First-principles data

beta-Ga2O3 [C2/m, monoclinic], oxygen–zirconium complex (O_i–Zr_Ga), most stable configuration of each charge state by HSE06 (remark: not checked against measurements) → ΔEf (q = -1, EF = E_VBM) at a hydrostatic volume change ΔV/V0 = -1.5% 323 meV, ΔEf (q = -1, EF = E_VBM) at a hydrostatic volume change ΔV/V0 = +1.5% -313 meV, change in defect formation energy at -2% biaxial strain in the (001) plane for charge state -1, with the Fermi level at the VBM 620 meV, change in defect formation energy at +2% biaxial strain in the (001) plane for charge state -1, with the Fermi level at the VBM -714 meV, ΔEf (q = -1, EF = E_VBM) at -1% strain under uniaxial stress along [100] 56 meV, ΔEf (q = -1, EF = E_VBM) at +1% strain under uniaxial stress along [100] -59 meV
the aqueous cleavage of the Zn-O bond of Zn(OH)(H2O)2-OIn(OH)2(H2O) (a cluster model of an oxide of In, Ga, Zn or Sn, such as IGZO or ITO) by acid hydrolysis with H3O⁺, 3 further explicit waters, etchant at 1 mol/L, hydrolysis by ωB97M-V/C-PCM//B3LYP-D4 (remark: this method missed its lab check; the metal has fewer neighbors than in many solids, so may react far more easily than its film; the metal may hold too few waters; ωB97M-V's barriers on metals are below measured ones; forms with a further bridge, which can be much lower, were left out) → Gibbs free energy barrier at 25 °C (largest rise from the reactants or any preceding minimum) 23.9 kJ/mol, log10 of the per-bond transition state theory rate in s⁻¹ at 25 °C in 1 M etchant 8.6
a-GaZnO (Ga:Zn = 1:5), O atom (bonded to 1 Ga and 2 Zn; 3.34 Å from the defect) (the higher in coupling of 2 such) at interstitial H (charge +1; as a hydroxyl; nearest metals Zn at 2.4 Å, Ga at 2.5 Å, Zn at 2.6 Å, Zn at 2.6 Å and Zn at 2.8 Å) by HSE06 on r2SCAN geometries (remark: such values missed their lab check; a learned potential made the glass; includes a lasting rearrangement of the glass) → ¹⁷O quadrupole coupling constant (C_Q) 5.09 MHz
otherwise H-covered diamond(001)-2×1, reaction H(g) + SiH3* → SiH2* + H2(g) (abstraction by a radical) at a surface C atom, H bonded to a neighbouring C, A = 1.01 nm² per cell by ωB97M-V//r2SCAN+rVV10 with a CCSD(T) cluster correction (remark: r2SCAN+rVV10 missed its lab check on barriers; no saddle was found) → ΔE‡_overall, largest rise from any state to a subsequent one, desorption step included 0.06 eV
the aqueous cleavage of the Si-O bond of Si(NH2)(OH)2-OSiH3 (a cluster model of silicon oxynitride) by H2F3⁻, 3 further explicit waters, etchant at 1 mol/L, associative path by PBE0-D3(BJ)/SMD//B3LYP-D4 (remark: this method missed its lab check; probably overstates the barrier, as another protonated group would leave first) → Gibbs free energy barrier at 25 °C (largest rise from the reactants or any preceding minimum) 45.9 kJ/mol, log10 of the per-bond transition state theory rate in s⁻¹ at 25 °C in 1 M etchant 4.8
aqueous oxidation of the SiF2-Si back bond at an edge site of an H-capped Si10 cluster modelling silicon (100), by H2O2 with HF, 3 additional explicit water molecules, 1 M preassociated etchant, stepwise oxidation by ωB97M-V/C-PCM//B3LYP-D4 (remark: this method missed its lab check; the change with temperature is unreliable) → base-10 logarithm of the per-bond Eyring rate in s⁻¹ at 80 °C and a pre-associated etchant concentration of 1 mol L⁻¹ 0.5
pristine hexagonal La2O3(0001), band of the antisymmetric Si-C stretch of CH3 bonded to Si (mixed with the rock of CH3 bonded to Si; 2 modes per cell) at the reacting site after the step SiMe3(NMe2) → SiMe3* + NMe2*, simulation cell of 1.2 nm² by PBEsol (remark: the product may have lower forms) → avg. bond length (stretching bonds) 1.876 angstrom
monoclinic O2Zr, tantalum–gallium complex (TaZr–GaZr), most stable configuration of each charge state by r²SCAN (remark: the supercell may bias an open shell's anisotropy; not checked against measurements) → minimum principal component of the elastic dipole tensor, charge state -1, Fermi level at the valence band maximum (positive for expansion) -18.1 eV, P2 (principal elastic dipole components ordered P1 ≤ P2 ≤ P3, positive = expansive), q = -1, EF = E_VBM -2.8 eV, most positive principal value of the elastic dipole tensor for charge state -1, Fermi level pinned at the VBM (positive for an expansive defect) -1.6 eV
HfO2, O recoil, monoclinic baddeleyite, a < b < c, β = 99°, bonded to 3 Hf, 192-atom supercell at 0 K, recoil along [0.56 1 0.7], 55° from pointing at a bonded neighbour, impact parameter 0.8 Å to the O atom 2.7 Å ahead by r2SCAN molecular dynamics (remark: not checked against measurements) → total formation energy of the relaxed defects left by a recoil of 35.7 eV 4.93 eV
the reaction Si3H8* → SiH3SiHSiH3* + H* on Co/Si-terminated CoSi(100) precovered with 3.4 CO per nm², 1.17 nm² cell by harmonic transition-state theory on rev-vdW-DF2 (remark: this method missed its lab check on clean surfaces' barriers; an adsorbate has partly split; the barrier may be too low, as DFT didn't follow the whole path) → log10(k_rev/s⁻¹) at 300 °C, per site at unit coverages 4.5
amorphous In2O3, 72 In atoms, defect-free, quenched sample 5 by HSE06 on r2SCAN geometries (remark: such values missed their lab check, which had only other elements; a learned potential made the glass) → site-averaged absolute value of C_Q for ¹¹⁵In (all In sites) 205 MHz, mean absolute ¹¹⁵In quadrupolar coupling constant C_Q over the 24 sites coordinated by 5 O atoms 215 MHz, mean absolute ¹¹⁵In quadrupolar coupling constant C_Q over the 46 sites coordinated by 6 O atoms 196 MHz
LaF3 surface with (0001) orientation, ligand transfer F* + AlCl(CH3)2 → CH3* + AlFCl(CH3), which hands CH3 to a top La atom (originally bonded to 9 F; already with 2 CH3 in place of as many F), cell area 1.33 nm² by rev-vdW-DF2//r2SCAN+rVV10 (remark: not checked against measurements) → reactant adsorption energy before reaction (negative means binding) -1.57 eV, reaction energy to the adsorbed products, referenced to the separated reactants, excluding desorption -0.73 eV
α-cristobalite SiO2(101) with a single-silanol density of 4.9 nm⁻², band of the Si-O stretch of OH bonded to Si (mixed with the motion of the slab's own bonds; 4 modes per cell) at the reacting site after the step In-O-H* + HfCl4 → In-O-HfCl3* + HCl (earlier: InMe3 binds at O-H and loses Me as CH4, then H2O replaces the grafted group's Me with OH, releasing CH4 (twice)), simulation cell of 1.6 nm² by PBEsol (remark: such values missed their lab check in r2SCAN+rVV10; another conformer than in r2SCAN+rVV10; the product may have lower forms) → intensity-weighted average harmonic wavenumber 957 1/cm
Fe_5/AlN(10-10) (clean surface), without surface reaction by r2SCAN+rVV10 (remark: this method missed its lab check) → energy of the non-flat (heaped or upright) geometry referenced to the flat-lying geometry 0.77 eV
SiC [F-43m], interstitial Na at the Si core of the 30° Shockley partial, Burgers vector 1/6⟨112⟩, line along ⟨110⟩, glide plane (111), core structure: glide set, with its core atoms paired along the line, one defect per 12.3 Å of line by HSE06 on r2SCAN geometries (remark: not checked against measurements) → equilibrium charge state q at the dislocation core for EF = E_VBM + Eg/2 1 e, thermodynamically stable defect charge state in bulk, midgap Fermi level 1 e
a-InGaO (In:Ga = 1:2), In atom (bonded to 5 O; 3.84 Å from the defect) at an O vacancy (charge +2; the missing O was bonded to 1 In and 2 Ga; nearest metals Ga at 2.1 Å, Ga at 2.2 Å, In at 2.9 Å, In at 3.3 Å and Ga at 3.4 Å) by r²SCAN (remark: not checked against measurements; a learned potential made the glass; without the cell's charged background, about 0.2 eV higher per unit of positive charge; with the core hole its sign may differ) → initial-state In 1s core-level shift (CLS) from the mean In binding energy in the defect-free film 0.14 eV, defect-induced initial-state shift in the In 1s binding energy of the same atom 0.24 eV
V_O–F complex near the a-Al2O3/bixbyite In2O3(001) interface, in the amorphous Al2O3, 0.1 Å away from interface 1 by HSE06 (remark: one site in one model; a nearby site is lower; a lower state of another sort isn't counted; a lower structure may be missing; not checked against measurements) → binding energy (positive if bound) relative to interstitial F 5.2 Å into the amorphous Al2O3 (Fermi level at the VBM of bixbyite In2O3) 1.75 eV
HF-mediated In–N bond scission in aqueous [In(OH)3–NH2]⁻ (cluster model for InN in alkaline media), 3 added explicit waters, c(etchant) = 1 mol/L, via initial addition of the new group to the metal by PBE0-D3(BJ)/SMD//B3LYP-D4 (remark: this method missed its lab check; includes the metal's uptake of water; the metal may hold too few waters) → relative Gibbs energy of the post-reaction complex (25 °C, separated reactants as zero) -70.4 kJ/mol
ordered Hf0.5Zr0.5O2 [Pc, monoclinic], scandium–lanthanum complex (ScHf–LaHf), polar orthorhombic phase, Hf and Zr in alternate (001) planes, charge -1, spin 1/2, about C1 symmetry, nucleus: Zr with 7 O at 2.03 to 2.30 Å, 3.96 Å from the atom with the most spin by r2SCAN on HSE06 geometries (remark: this charge is never the stable one; the isotropic part lacks core polarization; in a test radical the isotropic part was over 25% off the all-electron value) → ⁹¹Zr dipolar hyperfine term T (A∥ = a_iso + 2T) -5.73 MHz
vapor-phase conversion of TaHCl4 and SiH4 into TaH2Cl3 and SiH3Cl by exchange of ligands by PBE0-D3(BJ)//ωB97X-D3(BJ) (remark: not checked against measurements) → enthalpy barrier at 298 K with respect to the free reactants on the singlet potential energy surface 79.7 kJ/mol
surface step RuCl2(CO)3* + Al* → RuCl(CO)3* + AlCl* on the Al-terminated RuAl(100) surface carrying 14.9 preadsorbed Al per nm², A = 1.61 nm² by optB88-vdW//rev-vdW-DF2 (remark: the same calculation in rev-vdW-DF2 missed its lab check on clean surfaces' barriers; the surface itself rearranges; the layer is metastable; no saddle was found on the path; the clean surface's cell may differ in width) → E_top − E_top(clean surface) for the proposed reaction path, both vs. gas phase -0.24 eV
a-GaZnO (Ga:Zn = 1:2), O atom (bonded to 2 Ga and 1 Zn at 1.87 to 1.98 Å), no defects, quench #4 by HSE06 on r2SCAN geometries (remark: such values missed their lab check; a learned potential made the glass) → ¹⁷O quadrupole coupling constant (C_Q) 3.95 MHz
bare GaN(10-10) surface, ordered monolayer of the sulfonic acid C8H18O3S (R-SO3H → RSO3* + H*, R = octyl, H* on a surface anion) by optB88-vdW on rev-vdW-DF2 geometries (remark: not checked against measurements; a small difference, which magnifies errors) → differential reaction energy per molecule from 2.43 to 3.04 molecules/nm² (negative = favorable) -5.2 eV, differential reaction energy per molecule from 3.04 to 4.06 molecules/nm² (negative = favorable) -3.5 eV
Ti_i in amorphous In2O3, net charge +4, mean of per-cell minimum-energy sites by r²SCAN (remark: this method missed its lab check; a learned potential made the glass) → nearest-neighbor distance of Ti 1.81 angstrom